Calculated properties

According to r2SCAN+rVV10, C20H34N4O8Pd (P-1) has a C 2p orbital occupancy per atom of 2.9, a normalized first moment of the occupied C 2p projected density of states about the VBM of -4.75 eV, an O 2p orbital occupancy per atom of 4.5 and a normalized first moment of the occupied O 2p projected density of states about the VBM of -3.94 eV.